First-principles data

Au solute atom at the [001] symmetric tilt Σ5 (310) grain boundary in face-centred cubic Cu (most stable site, one solute atom per 0.81 nm²) was studied in r2SCAN meta-GGA, where its shortest Au-Cu distance from the solute equals 2.65 Å, its Bader charge of the Au solute equals -0.44 e and its Voronoi volume of the Au solute equals 14.7 Å³.
Au at the Cu/β-Si₃N₄ coincidence phase boundary, (111) plane of Cu against (0001) plane of β-Si₃N₄ (most stable site, one solute atom per 0.50 nm², matched at 9:1 surface cells, rotated by 0°, Si3N4 strained by -0.3% and -0.3%) was studied in r2SCAN meta-GGA (remark: an idealized interface, with no sites tried inside the Si3N4), where its shortest Au-Cu distance from the solute equals 2.55 Å, its shortest Au-N distance from the solute equals 3.48 Å, its Bader charge of the Au solute equals -0.51 e, its Hirshfeld magnetic moment of the Au solute equals 0.00 μB and its Voronoi volume of the Au solute equals 14.2 Å³.